Computed values

ωB97M-V/SMD//B3LYP-D4 with no outer waters gives [Ti(C₂H₈O₇P₂)(OH)₂(H₂O)₂]2+ in water (octahedral, singlet, ligand bound by 2 phosphoryl O, protonated at alcohol O and phosphoryl O ×4; ligand, in any protonation state: 1-hydroxyethane-1,1-diphosphonate) a WBO for the Ti–phosphoryl O bond of the ligand of 0.37, a lowest Wiberg index between titanium and a hydroxo ligand of 1.16, a largest Ti–O(hydroxo) Wiberg bond index of 1.17, a minimum Ti–water Wiberg bond order of 0.38 and a largest Ti–water Wiberg bond order of 0.40.